Simulation summary

aqueous cleavage of the Si-Si bond of SiH2(OH)-SiH2CH3 (a cluster model of carbon-doped silicon) by HF2⁻, 3 further explicit waters, etchant at 1 mol/L, associative path
functional: ωB97M-V/SMD//B3LYP-D4
remark: this method missed its lab check
electronic energy of the reactant complex relative to the separated reactants: -36.2 kJ/mol
electronic energy of the first transition state relative to the separated reactants (Si-F forms): -6.3 kJ/mol
electronic energy of the intermediate relative to the separated reactants (adduct): -25.9 kJ/mol
electronic energy of the second transition state relative to the separated reactants (Si-Si breaks and 2 H transfers): 27.7 kJ/mol
electronic energy of the product complex relative to the separated reactants: -177.5 kJ/mol